At the r2SCAN molecular dynamics level, one impact of a neutral 25 eV Ar atom on amorphous SiO2 with 1.4 free OH per nm² (incident along the normal, aimed at a point 0.1 Å from the middle of the widest gap between the top atoms, on a line that passes 0.78 Å from O 3.4 Å below the top and 1.48 Å from Si 3.7 Å below the top, slab at 0 K, depths below the host's highest atom, negative above it) (remark: the total energy wasn't well conserved; one trajectory, not a mean; a learned potential made the glass) shows a kinetic energy of the projectile (at 1.2 fs) of 25.03 eV, a kinetic energy of the projectile (at 7.1 fs) of 24.97 eV, a kinetic energy of the projectile (at 13 fs) of 24.60 eV, a kinetic energy of the projectile (at 19.1 fs) of 22.72 eV, a kinetic energy of the projectile (at 25.6 fs) of 15.52 eV and a kinetic energy of the projectile (at 27.1 fs) of 13.55 eV.
At the r2SCAN molecular dynamics level, one impact of a neutral 14 eV Ar atom on C(0001) (graphite) (incident at 45° from the normal, on a line that passes 1.47 Å from C at the top and 0.92 Å from C at the top, slab at 0 K, depths below the host's highest atom, negative above it) (remark: one trajectory, not a mean) shows a kinetic energy of the projectile (at 1.3 fs) of 14.03 eV, a kinetic energy of the projectile (at 9.2 fs) of 13.95 eV, a kinetic energy of the projectile (at 17.2 fs) of 13.46 eV, a kinetic energy of the projectile (at 25.4 fs) of 11.56 eV, a kinetic energy of the projectile (at 34.8 fs) of 7.75 eV and a kinetic energy of the projectile (at 46.1 fs) of 6.01 eV.
At the r2SCAN molecular dynamics level, one impact of a neutral 25 eV He atom on clean W(100) surface (incident along the normal, on a line that passes 1.29 Å from W at the top and 1.64 Å from W at the top, slab at 0 K, depths below the host's highest atom, negative above it) (remark: one trajectory, not a mean) shows a kinetic energy of the projectile (at 12.5 fs) of 14.27 eV, a kinetic energy of the projectile (at 15.2 fs) of 11.20 eV, a kinetic energy of the projectile (at 27.4 fs) of 13.96 eV, a kinetic energy of the projectile (at 37.4 fs) of 4.70 eV, a kinetic energy of the projectile (at 38.9 fs) of 11.46 eV and a kinetic energy of the projectile (at 50 fs) of 8.89 eV.
At the r2SCAN molecular dynamics level, one impact of a neutral 50 eV Ar atom on bare Cu(111) (incident along the normal, aimed at a point 0.1 Å from the highest Cu atom, on a line that passes 0.10 Å from Cu at the top and 1.36 Å from Cu 2.1 Å below the top, slab at 0 K, depths below the host's highest atom, negative above it) (remark: one trajectory, not a mean) shows a kinetic energy of the projectile (at 0.8 fs) of 50.02 eV, a kinetic energy of the projectile (at 5 fs) of 49.96 eV, a kinetic energy of the projectile (at 9.2 fs) of 49.77 eV, a kinetic energy of the projectile (at 13.4 fs) of 48.53 eV, a kinetic energy of the projectile (at 17.8 fs) of 34.25 eV and a kinetic energy of the projectile (at 20.9 fs) of 4.74 eV.